DFT results

Hf8C3N2 (C2/m), neutral Hf vacancy (next to 2 C and 1 N), 26-atom cell by r2SCAN+SOC => electronic density of states near the Fermi level (within about 0.4 eV) 0.359 states/eV per atom
FeInGaSe4 (I-4) by DFT (r2SCAN) (remark: doubtful: it includes the strain energy of another functional's geometry) => enthalpy of mixing ΔH_mix from the I-42m end members FeIn2Se4 and FeGa2Se4 -0.974 meV per atom
TlAt (Fm-3m) by PBEsol+SOC => volume 42.0 A^3/atom
trigonal BaO6RuSb (P312), neutral point defect V_O, 27-atom cell by DFT-PBEsol => electronic density of states near the Fermi level (within about 0.4 eV) 0.269 states/eV per atom, degree of spin polarisation around EF -44.93 %, total magnetic moment per cell 7.004 Bohr magnetons, max. atomic spin moment ms 1.762 Bohr magnetons
Pd2Au3Cu (C2/m), Co substituting for Pd (site 1 of 3), 1 in 12 by vdW-DF-cx => electronic density of states near the Fermi level (within about 0.4 eV) 0.505 states/eV per atom, degree of spin polarisation around EF -24.76 %
RhCo8 (I4/mmm), (100) surface, 3.7 Å film by PBEsol+SOC => net magnetization 1.68 μB/atom
Ti5Ge (Cmmm), (010) surface, 6.4 Å film by DFT (r2SCAN) => work function φ 4.52 eV
monoclinic AgCo5Cu2Ni4 (Cm) by EAM (force field) => ΘD (elastic) 360.3 K
rhombohedral BaBiO3, (10-10) facet, 5.3 Å film by DFT-PBEsol => calculated band-gap energy 0.00 eV
hexagonal Ni2Si (P-62m), (10-10) facet, 22.1 Å film by DFT (r2SCAN) => surface energy 2.28 J/m^2
orthorhombic Ba3O8PbV2 (Amm2) by hybrid DFT (HSE06) (remark: doubtful: it includes the strain energy of another functional's geometry) => formation enthalpy -2.53 eV per atom
triclinic NiPtSe4 (P1) by r2SCAN+rVV10 => mass per unit volume 8.098 g cm⁻³, mean NN distance 2.423 Å, lattice parameter a 8.098 Å, b lattice parameter 8.107 Å, c-axis length 8.851 Å, mean Ni–neighbor distance (6 nearest neighbors) 2.408 Å
BiInMgSn, (110) slab, about 7 Å thick (on the ordered crystal's own axes), with Pb for the outermost In by DFT-PBEsol => mean NN distance 3.134 Å, z_max − z_min of the atomic positions 4.922 Å, substituent–host NN distance in the slab 3.154 Å
orthorhombic AgCs3F4 (Immm), (100) facet, 6.0 Å film by HISS => calculated direct band gap 3.325 eV
rhombohedral AlFeMnMoV (R3m), (11-20) facet, 8.1 Å film by DFT-PBEsol => electronic density of states near the Fermi level (within about 0.2 eV) 0.874 states/eV per atom
tetragonal AlHfIr2Sr (I-4m2), (100) facet, 4.2 Å film by optB88-vdW (remark: doubtful: it includes the strain energy of another functional's geometry) => surface energy 1.65 J/m^2